In4TeSeS2 (P3m1), P3m1 order with 0% unlike pairs by PET-OMat-S+D3(BJ) (machine-learned potential) -> total energy with respect to the P3m1 configuration with 12% unlike-atom pairs -0.150 meV per atom
MoWN2 (P-3m1) by DFT-PBE (remark: doubtful: it includes the strain energy of another functional's geometry) -> total energy with respect to the P3m1 configuration with 12% unlike-atom pairs 0.670 meV per atom